{"formula": "NO2F", "sg": "Aea2", "xc": "BSE on r²SCAN", "fluorine K-edge XANES linear dichroic signal [Mb]": 12.48, "Bethe-Salpeter exciton binding energy Eb of the first F 1s absorption peak [eV]": 6.6}
{"formula": "F₃N", "sg": "P2₁3, no. 198", "xc": "BSE on r²SCAN", "fluorine K-edge XANES linear dichroic signal [Mb]": 0.00, "Bethe-Salpeter exciton binding energy Eb of the first F 1s absorption peak [eV]": 8.5}
{"formula": "BaF₆Ge", "sg": "R-3m, no. 166", "xc": "BSE on r²SCAN", "fluorine K-edge XANES linear dichroic signal [Mb]": 0.57, "Bethe-Salpeter exciton binding energy Eb of the first F 1s absorption peak [eV]": 3.5}
{"formula": "F₂O", "sg": "Aea2, no. 41", "xc": "BSE on r²SCAN", "fluorine K-edge XANES linear dichroic signal [Mb]": 4.73, "Bethe-Salpeter exciton binding energy Eb of the first F 1s absorption peak [eV]": 8.7}